Simulation summary

formula	space group	case	theory	binding energy of an extra carbon atom to the host lattice [eV]	volume occupied by a single inserted C atom [Å^3]	ΔM_tot of the cell on adding one C atom [μB]
Pd5Si	C2/m, #12	carbon interstitial defect	r2SCAN	-1.58	8.9	0.00